Calculated properties

aluminum nitride (AlN), vacancy–Li complex (V_{N}–Li_{Al}), charge -2, spin 1/2, about Cs symmetry, nucleus: N with 3 Al at 1.83 Å and 1 Li at 2.02 Å, 4.87 Å from the atom with the most spin by hybrid DFT (HSE06) -> isotropic hyperfine parameter A_iso of ¹⁴N 3.46 MHz, ¹⁴N anisotropic hyperfine constant b (A∥ = a + 2b) 0.30 MHz, ¹⁴N quadrupole coupling constant e²qQ/h -0.49 MHz, asymmetry parameter η 0.33, spin density integrated over the atom's Voronoi cell 0.006 electrons, s contribution to the site's PAW-sphere spin magnetisation 0.001 electrons
wurtzite GaN (P63mc), Ge on Ga's site next to interstitial N, charge +1, spin 1/2, about C1 symmetry, nucleus: N with 4 Ga at 1.93 to 1.96 Å, 2.82 Å from the atom with the most spin by DD-PBE0 on HSE06 geometries -> isotropic hyperfine parameter A_iso of ¹⁴N 8.20 MHz, ¹⁴N anisotropic hyperfine constant b (A∥ = a + 2b) 2.05 MHz, ¹⁴N quadrupole coupling constant e²qQ/h 0.46 MHz, spin density integrated over the atom's Voronoi cell 0.037 electrons
c-BN, Ti dopant on a B site, charge -1, spin 1, about Td symmetry, nucleus: N with 4 B at 1.53 to 1.57 Å, 4.0 Å from the atom with the most spin, mean of 12 alike by DD-PBE0 on HSE06 geometries -> isotropic hyperfine parameter A_iso of ¹⁴N 1.14 MHz, ¹⁴N anisotropic hyperfine constant b (A∥ = a + 2b) 0.12 MHz, ¹⁴N quadrupole coupling constant e²qQ/h -0.56 MHz, spin density integrated over the atom's Voronoi cell 0.003 electrons